Relaxed structures from a DFT study of the reaction H2(g) + C2H5* → H* + C2H6(g) (exchange with a surface group; the molecule's H atom bonds to the surface group's C atom, and the rest of the molecule stays on the surface) at a surface Ga atom on otherwise clean GaN(11-20)

They can include metastable forms and reference structures, such as a clean host or a free molecule. Learned potentials proposed many of the starting structures, and made any amorphous part.

A slab (C2Ga40H24N40), relaxed in r2SCAN+rVV10 with the first 32 atoms held:
106
Lattice="11.0051 0 0 0 10.3482 0 0 0 25" pbc="T T F"
H 3.844 2.071 6
H 9.347 2.071 6
H 1.658 4.658 6
H 7.161 4.658 6
H 3.844 7.245 6
H 9.347 7.245 6
H 1.658 9.832 6
H 7.161 9.832 6
H 1.394 2.281 6.458
H 6.897 2.281 6.458
H 4.109 4.868 6.458
H 9.611 4.868 6.458
H 1.394 7.455 6.458
H 6.897 7.455 6.458
H 4.109 10.042 6.458
H 9.611 10.042 6.458
Ga 0.917 0 7.284
Ga 6.42 0 7.284
N 0.917 1.949 7.284
N 6.42 1.949 7.284
Ga 4.585 2.587 7.284
Ga 10.088 2.587 7.284
N 4.585 4.536 7.284
N 10.088 4.536 7.284
Ga 0.917 5.174 7.284
Ga 6.42 5.174 7.284
N 0.917 7.123 7.284
N 6.42 7.123 7.284
Ga 4.585 7.761 7.284
Ga 10.088 7.761 7.284
N 4.585 9.71 7.284
N 10.088 9.71 7.284
Ga 3.647 0.028 8.867
Ga 9.146 0.026 8.868
N 3.687 1.974 8.891
N 9.188 1.972 8.89
Ga 1.856 2.615 8.868
Ga 7.357 2.621 8.872
N 1.819 4.561 8.893
N 7.308 4.565 8.903
Ga 3.653 5.201 8.872
Ga 9.14 5.199 8.869
N 3.685 7.145 8.89
N 9.189 7.145 8.889
Ga 1.854 7.787 8.87
Ga 7.357 7.784 8.87
N 1.816 9.734 8.889
N 7.318 9.732 8.887
N 6.435 7.154 10.448
Ga 0.898 0.028 10.452
Ga 6.413 0.028 10.456
N 0.932 1.981 10.456
N 6.444 1.979 10.461
Ga 4.61 2.611 10.452
Ga 10.095 2.616 10.458
N 4.578 4.561 10.468
N 10.067 4.565 10.455
Ga 0.897 5.205 10.454
Ga 6.421 5.206 10.513
N 0.928 7.154 10.455
Ga 4.605 7.794 10.45
Ga 10.092 7.786 10.461
N 4.569 9.745 10.451
N 10.069 9.738 10.455
Ga 3.666 5.222 12.049
Ga 3.65 0.019 12.088
Ga 9.149 0.015 12.096
N 3.669 1.976 12.06
N 9.176 1.961 12.074
Ga 1.85 2.614 12.086
Ga 7.358 2.626 12.109
N 1.849 4.561 12.066
N 7.305 4.561 12.111
Ga 9.128 5.181 12.096
N 3.658 7.148 12.057
N 9.167 7.133 12.071
Ga 1.844 7.789 12.093
Ga 7.334 7.759 12.107
N 1.831 9.733 12.06
N 7.34 9.717 12.057
Ga 0.737 0.143 13.436
Ga 6.242 0.114 13.428
Ga 10.279 2.724 13.439
Ga 0.725 5.332 13.413
Ga 4.787 7.906 13.413
Ga 10.253 7.904 13.447
Ga 4.756 2.661 13.46
N 6.427 1.929 13.638
N 4.601 4.543 13.621
N 10.088 4.531 13.626
N 0.929 7.136 13.648
N 6.416 7.131 13.63
N 4.557 9.718 13.639
N 10.076 9.719 13.648
N 0.954 1.956 13.657
Ga 6.528 5.253 13.829
H 4.105 4.811 14.47
H 3.083 2.091 15.034
H 3.744 2.022 15.399
H 7.798 3.711 15.419
C 7.242 4.641 15.561
H 9.015 5.876 15.672
H 6.382 4.382 16.192
C 8.101 5.701 16.248
H 7.575 6.654 16.332
H 8.408 5.395 17.253

A slab (C2Ga40H24N40), relaxed in r2SCAN+rVV10 with the first 32 atoms held:
106
Lattice="11.0051 0 0 0 10.3482 0 0 0 25" pbc="T T F"
H 3.844 2.071 6
H 9.347 2.071 6
H 1.658 4.658 6
H 7.161 4.658 6
H 3.844 7.245 6
H 9.347 7.245 6
H 1.658 9.832 6
H 7.161 9.832 6
H 1.394 2.281 6.458
H 6.897 2.281 6.458
H 4.109 4.868 6.458
H 9.611 4.868 6.458
H 1.394 7.455 6.458
H 6.897 7.455 6.458
H 4.109 10.042 6.458
H 9.611 10.042 6.458
Ga 0.917 0 7.284
Ga 6.42 0 7.284
N 0.917 1.949 7.284
N 6.42 1.949 7.284
Ga 4.585 2.587 7.284
Ga 10.088 2.587 7.284
N 4.585 4.536 7.284
N 10.088 4.536 7.284
Ga 0.917 5.174 7.284
Ga 6.42 5.174 7.284
N 0.917 7.123 7.284
N 6.42 7.123 7.284
Ga 4.585 7.761 7.284
Ga 10.088 7.761 7.284
N 4.585 9.71 7.284
N 10.088 9.71 7.284
Ga 3.646 0.027 8.866
Ga 9.147 0.027 8.869
N 3.686 1.973 8.889
N 9.19 1.972 8.891
Ga 1.854 2.615 8.869
Ga 7.36 2.621 8.871
N 1.819 4.561 8.892
N 7.307 4.565 8.904
Ga 3.652 5.201 8.872
Ga 9.14 5.198 8.87
N 3.685 7.145 8.89
N 9.188 7.145 8.889
Ga 1.853 7.787 8.87
Ga 7.358 7.784 8.869
N 1.816 9.733 8.889
N 7.319 9.732 8.887
Ga 4.611 2.612 10.445
N 6.435 7.154 10.448
Ga 0.899 0.029 10.452
Ga 6.414 0.028 10.455
N 0.934 1.981 10.454
N 6.444 1.98 10.46
Ga 10.097 2.615 10.464
N 4.577 4.562 10.47
N 10.065 4.565 10.457
Ga 0.895 5.203 10.454
Ga 6.42 5.207 10.514
N 0.928 7.153 10.455
Ga 4.604 7.793 10.45
Ga 10.091 7.785 10.462
N 4.57 9.744 10.451
N 10.069 9.738 10.455
Ga 3.659 5.222 12.05
Ga 3.648 0.018 12.087
Ga 9.152 0.017 12.095
N 3.669 1.974 12.056
N 9.177 1.961 12.074
Ga 1.845 2.614 12.092
Ga 7.366 2.627 12.102
N 1.845 4.561 12.066
N 7.303 4.562 12.115
Ga 9.13 5.18 12.101
N 3.657 7.148 12.057
N 9.167 7.133 12.072
Ga 1.841 7.786 12.093
Ga 7.334 7.759 12.105
N 1.831 9.73 12.059
N 7.342 9.717 12.056
Ga 0.745 0.147 13.436
Ga 6.24 0.113 13.425
Ga 4.777 2.667 13.424
Ga 0.717 5.325 13.415
Ga 4.783 7.908 13.413
Ga 10.254 7.904 13.448
Ga 10.263 2.715 13.468
N 6.435 1.928 13.638
N 0.947 1.958 13.645
N 4.598 4.539 13.623
N 10.078 4.531 13.636
N 0.927 7.132 13.647
N 6.414 7.134 13.628
N 4.556 9.721 13.639
N 10.079 9.72 13.651
Ga 6.527 5.258 13.832
H 4.102 4.797 14.476
H 9.377 1.332 15.163
H 9.129 2.005 15.403
H 7.756 3.721 15.449
C 7.221 4.663 15.576
H 9.013 5.875 15.669
H 6.353 4.43 16.206
C 8.1 5.716 16.25
H 7.584 6.675 16.333
H 8.408 5.411 17.255

A slab (Ga40H18N40), relaxed in r2SCAN+rVV10 with the first 32 atoms held:
98
Lattice="11.0051 0 0 0 10.3482 0 0 0 25" pbc="T T F"
H 3.844 2.071 6
H 9.347 2.071 6
H 1.658 4.658 6
H 7.161 4.658 6
H 3.844 7.245 6
H 9.347 7.245 6
H 1.658 9.832 6
H 7.161 9.832 6
H 1.394 2.281 6.458
H 6.897 2.281 6.458
H 4.109 4.868 6.458
H 9.611 4.868 6.458
H 1.394 7.455 6.458
H 6.897 7.455 6.458
H 4.109 10.042 6.458
H 9.611 10.042 6.458
Ga 0.917 0 7.284
Ga 6.42 0 7.284
N 0.917 1.949 7.284
N 6.42 1.949 7.284
Ga 4.585 2.587 7.284
Ga 10.088 2.587 7.284
N 4.585 4.536 7.284
N 10.088 4.536 7.284
Ga 0.917 5.174 7.284
Ga 6.42 5.174 7.284
N 0.917 7.123 7.284
N 6.42 7.123 7.284
Ga 4.585 7.761 7.284
Ga 10.088 7.761 7.284
N 4.585 9.71 7.284
N 10.088 9.71 7.284
Ga 3.641 0.028 8.866
Ga 9.155 0.035 8.875
N 3.68 1.975 8.885
N 9.196 1.978 8.897
Ga 1.842 2.612 8.875
Ga 7.369 2.607 8.871
N 1.817 4.561 8.892
N 7.317 4.556 8.888
Ga 3.641 5.202 8.861
Ga 9.153 5.197 8.87
N 3.687 7.145 8.894
N 9.19 7.144 8.89
Ga 1.85 7.791 8.873
Ga 7.366 7.791 8.868
N 1.815 9.734 8.893
N 7.319 9.734 8.891
N 0.926 1.976 10.449
Ga 4.597 2.606 10.442
N 10.065 4.561 10.447
Ga 6.417 5.21 10.444
Ga 4.606 7.802 10.449
Ga 0.896 0.029 10.467
Ga 6.412 0.03 10.459
N 6.431 1.979 10.458
Ga 10.089 2.604 10.516
N 4.579 4.564 10.466
Ga 0.887 5.202 10.454
N 0.934 7.153 10.459
N 6.44 7.158 10.463
Ga 10.096 7.791 10.465
N 4.568 9.747 10.456
N 10.067 9.737 10.456
N 3.631 1.98 12.043
Ga 3.607 5.222 12.008
Ga 3.63 0.024 12.086
Ga 9.172 0.047 12.115
N 9.185 1.975 12.095
Ga 1.771 2.607 12.117
Ga 7.388 2.583 12.097
N 7.32 4.536 12.058
N 1.834 4.556 12.061
Ga 9.181 5.16 12.109
N 3.673 7.146 12.069
N 9.172 7.122 12.069
Ga 1.837 7.793 12.108
Ga 7.377 7.79 12.099
N 1.825 9.734 12.077
N 7.342 9.728 12.073
Ga 6.264 0.144 13.443
Ga 4.735 2.621 13.406
Ga 0.689 5.291 13.428
Ga 6.332 5.344 13.418
Ga 4.763 7.94 13.424
Ga 10.291 7.881 13.445
Ga 0.727 0.192 13.475
N 6.415 1.966 13.648
N 4.6 4.522 13.624
N 10.057 4.533 13.643
N 4.577 9.743 13.639
N 10.096 9.682 13.625
N 0.9 1.995 13.652
N 0.957 7.1 13.651
N 6.418 7.14 13.661
Ga 10.08 2.636 13.852
H 4.12 4.831 14.468
H 9.301 2.068 15.065

A slab (Ga40H18N40), relaxed in r2SCAN+rVV10 with the first 32 atoms held:
98
Lattice="11.0051 0 0 0 10.3482 0 0 0 25" pbc="T T F"
H 3.844 2.071 6
H 9.347 2.071 6
H 1.658 4.658 6
H 7.161 4.658 6
H 3.844 7.245 6
H 9.347 7.245 6
H 1.658 9.832 6
H 7.161 9.832 6
H 1.394 2.281 6.458
H 6.897 2.281 6.458
H 4.109 4.868 6.458
H 9.611 4.868 6.458
H 1.394 7.455 6.458
H 6.897 7.455 6.458
H 4.109 10.042 6.458
H 9.611 10.042 6.458
Ga 0.917 0 7.284
Ga 6.42 0 7.284
N 0.917 1.949 7.284
N 6.42 1.949 7.284
Ga 4.585 2.587 7.284
Ga 10.088 2.587 7.284
N 4.585 4.536 7.284
N 10.088 4.536 7.284
Ga 0.917 5.174 7.284
Ga 6.42 5.174 7.284
N 0.917 7.123 7.284
N 6.42 7.123 7.284
Ga 4.585 7.761 7.284
Ga 10.088 7.761 7.284
N 4.585 9.71 7.284
N 10.088 9.71 7.284
Ga 3.646 0.026 8.867
Ga 9.147 0.026 8.869
N 3.686 1.973 8.89
N 9.189 1.972 8.89
Ga 1.854 2.616 8.869
Ga 7.358 2.621 8.871
N 1.819 4.561 8.893
N 7.308 4.565 8.903
Ga 3.651 5.201 8.872
Ga 9.141 5.199 8.87
N 3.685 7.145 8.89
N 9.189 7.145 8.889
Ga 1.854 7.787 8.87
Ga 7.357 7.785 8.87
N 1.816 9.734 8.89
N 7.319 9.732 8.887
Ga 4.61 2.61 10.447
N 6.435 7.154 10.448
Ga 0.9 0.029 10.455
Ga 6.414 0.027 10.457
N 0.934 1.981 10.456
N 6.443 1.978 10.459
Ga 10.098 2.615 10.459
N 4.576 4.56 10.47
N 10.066 4.565 10.455
Ga 0.896 5.205 10.455
Ga 6.418 5.207 10.509
N 0.929 7.155 10.456
Ga 4.605 7.794 10.451
Ga 10.093 7.787 10.461
N 4.569 9.744 10.452
N 10.07 9.739 10.454
Ga 3.659 5.222 12.05
Ga 3.65 0.015 12.091
Ga 9.152 0.015 12.097
N 3.668 1.974 12.061
N 9.176 1.961 12.072
Ga 1.846 2.614 12.094
Ga 7.364 2.627 12.102
N 1.845 4.561 12.068
N 7.303 4.561 12.106
Ga 9.129 5.183 12.097
N 3.66 7.147 12.059
N 9.168 7.133 12.069
Ga 1.845 7.789 12.095
Ga 7.336 7.756 12.107
N 1.831 9.734 12.064
N 7.342 9.713 12.057
Ga 0.738 0.148 13.443
Ga 6.245 0.111 13.428
Ga 4.781 2.667 13.428
Ga 10.27 2.73 13.446
Ga 0.72 5.329 13.419
Ga 4.789 7.902 13.418
Ga 10.258 7.904 13.444
N 6.437 1.925 13.633
N 4.599 4.54 13.623
N 10.078 4.538 13.633
N 0.931 7.134 13.647
N 6.42 7.122 13.634
N 4.563 9.714 13.638
N 10.077 9.717 13.646
N 0.941 1.96 13.651
Ga 6.525 5.251 13.816
H 4.104 4.796 14.477
H 7.105 4.637 15.107

A slab (Ga40H18N40), relaxed in r2SCAN+rVV10 with the first 32 atoms held:
98
Lattice="11.0051 0 0 0 10.3482 0 0 0 25" pbc="T T F"
H 3.844 2.071 6
H 9.347 2.071 6
H 1.658 4.658 6
H 7.161 4.658 6
H 3.844 7.245 6
H 9.347 7.245 6
H 1.658 9.832 6
H 7.161 9.832 6
H 1.394 2.281 6.458
H 6.897 2.281 6.458
H 4.109 4.868 6.458
H 9.611 4.868 6.458
H 1.394 7.455 6.458
H 6.897 7.455 6.458
H 4.109 10.042 6.458
H 9.611 10.042 6.458
Ga 0.917 0 7.284
Ga 6.42 0 7.284
N 0.917 1.949 7.284
N 6.42 1.949 7.284
Ga 4.585 2.587 7.284
Ga 10.088 2.587 7.284
N 4.585 4.536 7.284
N 10.088 4.536 7.284
Ga 0.917 5.174 7.284
Ga 6.42 5.174 7.284
N 0.917 7.123 7.284
N 6.42 7.123 7.284
Ga 4.585 7.761 7.284
Ga 10.088 7.761 7.284
N 4.585 9.71 7.284
N 10.088 9.71 7.284
Ga 3.647 0.02 8.871
Ga 9.151 0.025 8.869
N 3.685 1.971 8.889
N 9.189 1.972 8.889
Ga 1.855 2.613 8.87
Ga 7.359 2.612 8.868
N 1.816 4.559 8.896
N 7.316 4.557 8.891
Ga 3.646 5.211 8.868
Ga 9.147 5.205 8.866
N 9.185 7.147 8.887
N 3.694 7.151 8.9
Ga 1.86 7.785 8.874
Ga 7.353 7.79 8.871
N 1.816 9.733 8.889
N 7.32 9.735 8.887
Ga 6.404 5.216 10.447
N 6.431 7.155 10.45
Ga 0.909 0.022 10.461
Ga 6.404 0.024 10.454
N 0.935 1.979 10.457
N 6.436 1.979 10.455
Ga 4.599 2.606 10.451
Ga 10.101 2.614 10.455
N 4.569 4.559 10.473
N 10.063 4.566 10.457
Ga 0.894 5.209 10.459
N 0.928 7.154 10.457
Ga 4.593 7.794 10.509
Ga 10.094 7.789 10.46
N 4.569 9.745 10.452
N 10.075 9.741 10.453
Ga 3.618 5.252 12.032
Ga 9.157 0.02 12.091
N 3.663 1.96 12.062
N 9.173 1.967 12.063
Ga 1.844 2.602 12.098
Ga 7.356 2.593 12.094
N 7.31 4.54 12.064
N 1.83 4.551 12.084
Ga 9.139 5.201 12.091
N 9.145 7.143 12.059
N 3.678 7.159 12.09
Ga 1.861 7.778 12.108
Ga 7.312 7.796 12.107
N 1.834 9.727 12.07
N 7.345 9.736 12.051
Ga 3.67 10.325 12.116
Ga 0.742 0.139 13.447
Ga 6.235 0.093 13.434
Ga 4.771 2.61 13.436
Ga 10.265 2.726 13.442
Ga 0.701 5.33 13.435
Ga 6.318 5.393 13.43
Ga 10.24 7.913 13.431
N 4.611 4.504 13.627
N 10.049 4.535 13.641
N 0.897 7.131 13.634
N 6.396 7.177 13.636
N 10.071 9.725 13.645
N 6.454 1.93 13.653
N 0.933 1.956 13.654
N 4.574 9.718 13.656
Ga 4.576 7.823 13.824
H 4.146 4.863 14.461
H 3.83 7.137 15.014
